Computed values

| crystal | space group | system | experiment | functional | remark | result |
|---|---|---|---|---|---|---|
| monoclinic LiBO<sub>2</sub> | - | uniaxially strained by -2.25% along [001] | - | GGA-PBEsol | - | effective mass of electrons 0.62 m_e |
| Ag3Cu3Sn2 | Pm | +0.8% biaxial strain in the (001) plane | - | DFT-LDA | - | near-Fermi-level density of states (DOS, window half-width ≈ 0.2 eV) 0.240 states/eV per atom |
| PbGeCSi | P3m1 | -3.6% biaxial strain in the (0001) plane, other dimensions held | - | GGA-PBEsol | - | calculated band gap 0.0 eV |
| Y<sub>6</sub>ScInN<sub>8</sub> | C2/m, no. 12 | - | - | PET-OMat-S (machine-learned potential) | without LO-TO splitting | maximum zone-center phonon frequency (no LO-TO splitting) 558 cm^-1 |
| Ba2PbTi3O9 | P-3m1 | - | - | GGA-PBEsol | - | lowest optical phonon frequency at Γ (imaginary shown as negative) -166.3 cm^-1; average electronic part of the relative permittivity 7.295; direction-averaged n(0) 2.701; linear birefringence (e-ray index minus o-ray index) -0.010 |
| CdHgS<sub>2</sub> | P3m1, no. 156 | - | - | SevenNet-0 (machine-learned potential) | - | c<sub>44</sub> 10.34 GPa; VRH Poisson's ratio 0.385; polycrystalline P-wave velocity 3.356 km s⁻¹; transverse sound velocity v<sub>t</sub> of the polycrystalline aggregate 1.450 km s⁻¹; Debye temperature from elastic wave velocities 163.0 K |
| cubic SrHfO3 | Pm-3m | - | band gap 6.1 eV (cubic perovskite) | PBE0@PBE | - | calculated band gap 6.2 eV |
| TiNbO4 | Pca21 | -2.4% biaxial strain in the (100) plane | - | GGA-PBE | - | maximum site-projected spin moment 0.386 μ_B; strain energy 9.789 meV atom⁻¹; avg. in-plane stress (+ = tension) -5.378 GPa |
| BaSrIn<sub>6</sub> | Fm-3m, no. 225 | - | - | PET-MAD-S 1.6 (machine-learned potential) | - | lowest optical phonon frequency at Γ (imaginary shown as negative) -37.60 cm^-1 |
| Mg<sub>2</sub>SSe | R3m, no. 160 | - | - | HSE | - | calculated band gap 3.6 eV |
| Sn2GeSiO8 | I-4 | - | - | rigid-ion Morse (force field) | - | lowest optical phonon frequency at Γ (imaginary shown as negative) 44.88 cm^-1 |
| C2Si5 | R3m | - | - | GGA-PBEsol | - | formation energy from the elements 0.6 eV per atom |
| InGa4P5 | R3m | at 1 GPa | - | GGA-PBE | - | orientationally averaged effective hole mass (harmonic average) 0.230 m_e |
| SiMo<sub>4</sub>Ge<sub>7</sub> | Pm, no. 6 | (001) in-plane biaxial strain of +4.5% | - | r²SCAN | - | unit-cell edge length a 6.604 Å; unit-cell parameter b 3.595 Å; lattice constant c 8.390 Å; ρ 7.672 g/cm^3; mean distance to the closest neighbouring atom 2.622 Å; smallest first-neighbour distance of molybdenum 2.544 Å |
| Zr<sub>2</sub>Ti<sub>3</sub>N<sub>5</sub> | R-3m, no. 166 | (0001) in-plane biaxial strain of +0.5% | - | GGA-PBE | - | calculated band gap 0.0 eV |
| SrSnHf<sub>2</sub>O<sub>6</sub> | P4/mmm, no. 123 | - | - | SevenNet-l3i5 (machine-learned potential) | - | lowest optical phonon frequency at Γ (imaginary shown as negative) -134.8 cm^-1 |